DFT results

* BaSr₂Ca₃ in P4/mmm, magnesium substitutional on strontium (Mg_Sr), on 1 of 8 sublattice sites: rev-vdW-DF2 D(E) averaged from about 0.4 eV below to about 0.4 eV above EF 1.442 states/eV per atom
* TiNbMoCo (100) in Imm2, film thickness 11.1 Å: DFT-r2SCAN work function 4.01 eV
* MnCr2GeSe6 in R3, neutral Se vacancy (site 2 of 2), 30-atom cell: DFT-r2SCAN D(E) averaged from about 0.4 eV below to about 0.4 eV above EF 0.342 states/eV per atom, spin polarisation in the vicinity of the Fermi level 55.76 %, total magnetization of the cell 30.1 Bohr magnetons, largest local magnetic moment (spin contribution) 4.141 Bohr magnetons
* Fe₃PtN in R3̄m, phosphorus substitutional on nitrogen (P_N), on 1 of 7 sublattice sites: OFR2 (remark: doubtful: it includes the strain energy of another functional's geometry) energy of substitution 2.40 eV
* CoNiGe (101̄0) in P6̄2m, film thickness 5.7 Å: PET-OMat-S (machine-learned potential) γ_surf 1.76 J/m2
* FeAg4Pd2Cu2 in Cm: MACE-MPA-0 (machine-learned potential) transverse elastic wave velocity in the polycrystal 1.966 km s⁻¹, θD from elastic constants 263.6 K
* YAlO2S in P4mm, neutral S vacancy, 40-atom cell, from the pure elements: MACE-MPA-0 (machine-learned potential) ΔEf 4.40 eV
* Ta₂PtPd₄ (100) in C2/m, film thickness 8.9 Å: DFT (LDA) (remark: doubtful: it includes the strain energy of another functional's geometry) γ_surf 2.69 J/m2
* CaAg3Ga3 in P21/m, (010) surface, 8.7 Å film: DFT-PBEsol calculated band gap 0.00 eV
* V₃Cu₂ in I4/mmm, palladium substitutional on copper (Pd_Cu), on 1 of 10 sublattice sites: DFT-r2SCAN energy of substitution -0.67 eV
* Sb2O3 in Pccn, (001) surface, 8.1 Å film: DFT-PBEsol electron affinity (EA) 3.64 eV
* InAl₃P₂Sb₂ in R3m: DFT-PBEsol volume 25.8 Å³/atom
* V₁₁Fe (001) in Immm, film thickness 18.6 Å: DFT-HSE06 calculated band gap 0.00 eV
* Mg₂MnCl₆, neutral magnesium antisite on the chlorine site (Mg_Cl) (next to 2 Mg and 1 Mn) in a sheet, periodic cell with 27 atoms: DFT (LDA) (remark: doubtful) ionisation energy 4.74 eV
* Li₂Ti₃O₇ (lithium trititanate) in P2₁/m, indium substitutional on titanium (In_Ti) (site 3 of 3), on 1 of 12 sublattice sites: DFT-HSE06 calculated width of the largest electronic gap close to EF 2.550 eV, calculated energy gap between occupied and unoccupied states 2.101 eV, total magnetization of the cell 1 Bohr magnetons, largest local magnetic moment (spin contribution) 0.769 Bohr magnetons
* Mg₆ZrO₈ in Fm3̄m, sulfur substitutional on oxygen (S_O) (5-fold site), on 1 of 32 sublattice sites: MACE-MPA-0+D3(BJ) (machine-learned potential) energy of substitution 3.94 eV